Simulation summary

Calculations on Ti₂C (dititanium carbide) in Cmcm with DFT (PBEsol) yield a volume per atom of 13 A^3/atom.
Calculations on Mg₃BeS₄ in I4̄2m with r2SCAN meta-GGA yield a volume per atom of 20 A^3/atom.